We ran HSE06 ΔSCF on a C atom (bonded to 3 C at 1.63 to 1.64 Å and 1 Cl at 1.79 Å; bonded to the added Cl; 0.9 Å into the 4H-SiC from the interface at the Si face (0001) of 4H-SiC) at a C dangling bond (backed by three C, a C on a Si site of the top layer) with added Cl (charge 0; at the interface at the Si face (0001) of 4H-SiC) in a stack of SiO2 on 4H-SiC(0001) and (000-1) (model 4) (remark: atoms' shifts narrowly missed their lab check; one small model of the interface) and found that its C 1s CLS vs. the mean BE inside defect-free 4H-SiC is 4.13 eV.
We ran PBE0-D3(BJ)/SMD//B3LYP-D4 on the oxidation by aqueous H2O2 of the Si-Si bond at a (100)-like Si(OH)F-Si edge site of the H-terminated Si10 cage model of silicon (multistep oxidation in 1 M etchant with 3 extra explicit solvent waters) (remark: this method missed its lab check; in ωB97M-V/SMD it lies below a neighboring minimum, so is no barrier from that side) and found that its Gibbs free energy of the first transition state (Si-O bond formation and H transfer) relative to the separated reactants at 25 °C is 45.2 kJ/mol.
When the reaction O-H* + HfCl4 → O-HfCl3* + HCl at a full inhibitor layer of acetic acid (bound by AcOH + OH* → C2H3O2* + H2O; 4.1 per nm²), less one molecule per cell, on amorphous MoO3 with an OH density of 4.1 nm⁻², as a model of native Mo oxide (1.46 nm² supercell) is calculated with HSE06-D3(BJ)//r2SCAN+rVV10 (remark: not checked against measurements; a structure isn't fully relaxed; one patch of a glass that a learned potential made; the reference layer relaxed to a lower form), the ΔE, separated reactants → separated products is -0.88 eV.
We ran DD-PBE0 on HSE06 geometries on the Vac_{In}–Mg_{In} center in bixbyite indium(III) oxide in No. 206 (charge 0, spin 1, on the In site with 6 O at a mean 2.18 Å and the In site with 6 O at a mean 2.19 Å, about C1 symmetry, nucleus: In with 5 O at 2.08 to 2.18 Å, 3.62 Å from the atom with the most spin) (remark: the isotropic part lacks core polarization) and found that its isotropic part of the ¹¹⁵In hyperfine interaction is -8.27 MHz and its axial hyperfine parameter b for indium-115 (with A∥ = a + 2b) is 0.78 MHz.
We ran r2SCAN on N on O's site in amorphous In-Ga-Zn oxide (In:Ga:Zn = 2:1:3) (at an O site originally bonded to Zn at 1.98 Å, Zn at 2.02 Å, In at 2.07 Å, In at 2.23 Å, Fermi level at the conduction band minimum, against ½N2 and ½O2) (remark: a learned potential made the glass; not checked against measurements, and a related check on crystals missed; a single hole may be bound too weakly; one site in one model) and found that its ΔEf (charge 0) is 4.84 eV.
When gaseous PO2 (name: phosphorus dioxide) is calculated with ωB97M-V//ωB97X-D3(BJ), the weight of O-centered 2p orbitals in the vertical-ionization hole orbital is 48 %, the weight of P-centered 3s orbitals in the vertical-ionization hole orbital is 30 %, the weight of P-centered 3p orbitals in the vertical-ionization hole orbital is 14 %, the fraction of the vertically ionized orbital outside the occupied free-atom shells is 7 % and the hole-orbital RMS radius (vertical ionisation) is 1.5 angstrom.
When wurtzite Zn0.67Mg0.33O doped with 8.33% Ca on the cation sites (zero external stress, random alloy modelled by one Zn28Mg16Ca4O48 SQS) is calculated with r2SCAN+rVV10 (remark: not checked against measurements), the thickness coupling coefficient kt² is 17.8 %.
When a top Hf atom (originally bonded to 5 F and 1 O) carrying 1 NMe2 (the surface has 1 F fewer) on F-covered amorphous HfO2 (6.7 F atoms/nm²) (1.19 nm² surface cell) is calculated with r2SCAN+rVV10 (remark: one patch of a glass that a learned potential made; the surface is metastable, as it has a lower form), the Bader charge q of the hafnium atom is 2.75 e, the Q_Bader(ligands, total) is -0.55 e, the distance the Hf atom is displaced outwards is 0.05 angstrom, the shortest bond length between the Hf atom and the surface is 1.98 angstrom and the number of surface atoms still bonded to the Hf atom is 4.
We ran RPBE on Co_{Ni} in fcc nickel (remark: this method missed its lab check) and found that its triply degenerate eigenvalue of the elastic dipole tensor (> 0 for dilatation of the crystal) is 0.0 eV.
We ran optB88-vdW on rev-vdW-DF2 geometries on an ordered monolayer of the thiol C7H8S (R-SH → RS* + ½ H2, R = benzyl) on unmodified copper (111) (3.64 × 10¹⁴ molecules/cm², 1 per cell) (remark: this kind of calculation missed its lab check; without the metal adatoms that real thiolates bind; such changes were mostly too negative; noisy by about 0.05 eV) and found that its work function shift ΔΦ on coating is -1.08 eV.
When Pca2₁ ZrO2 with 12.5% Ta on cation sites and 6.25% N on anion sites (zero external stress, random alloy modelled by one Zr28Ta4O60N4 SQS) is calculated with r2SCAN (remark: not checked against measurements), the a-axis length is 5.273 angstrom, the lattice parameter b is 5.049 angstrom and the c is 5.085 angstrom.
We ran PBE0-D3(BJ)//ωB97X-D3(BJ) on electron-attachment-induced SH loss from gas-phase HfH3(SH) giving HfH3⁻ (remark: not checked against measurements; a ground state's spin is unsure) and found that its 0 K thermochemical threshold energy is 3.77 eV.
When Se_{C} in 4H-silicon carbide (4H, C h-site, charge state 0, defect density 1e20 cm-3, isotropic average) is calculated with r2SCAN + T-matrix and Boltzmann transport (remark: this method missed its lab check), the kL (T = 200 K) is 277 W m⁻¹ K⁻¹, the kL (T = 400 K) is 124 W m⁻¹ K⁻¹ and the kL (T = 600 K) is 85.7 W m⁻¹ K⁻¹.
We ran scalar-relativistic r2SCAN on a single gas-phase pair of neutral Sr and Ta atoms (zero of energy at infinitely separated atoms, lowest electronic state obtained) (remark: not checked against measurements) and found that its V(r = 0.35 Å) is 9394.9 eV, its V(r = 0.4 Å) is 6438.8 eV, its V(r = 0.45 Å) is 4540.8 eV, its V(r = 0.5 Å) is 3236.5 eV, its V(r = 0.6 Å) is 1692.3 eV and its V(r = 0.7 Å) is 957.6 eV.
We ran PBE0-D3(BJ)/SMD//B3LYP-D4 on the oxidation of the Ge-Si bond in the SiGe cluster model Ge(SiH3)(OH)2-SiH3 by aqueous peracetic acid (multistep oxidation in 1 M etchant with 3 extra explicit solvent waters) (remark: this method missed its lab check; ωB97M-V's barriers for Ge and SiGe are far above those from measured etch rates) and found that its Δ‡G at 25 °C (greatest increase from the reactants or any preceding local minimum) is 73.5 kJ/mol and its per-bond log10 TST rate (rate in s⁻¹) for 1 M etchant at T = 25 °C is -0.1.
We ran r2SCAN+rVV10 on a Hf atom (bonded to 4 N, and to 3 N of the surface) of intact adsorbed Hf(NMe2)4 on pristine (0001) facet of β-phase Si3N4 (areal coverage of 0.67 per square nanometer) (remark: the surface is metastable, as it has a lower form; partly dissociated, with a bond stretched by over 18%) and found that its shortest Hf–N bond is 2.11 angstrom, its longest Hf-N bond distance is 2.48 angstrom, its min. Hf-N bond length (to surface) is 2.33 angstrom, its length of the longest bond from hafnium to surface nitrogen is 2.39 angstrom and its perpendicular height above the outermost heavy atom of the adsorbate-free substrate is 1.1 angstrom.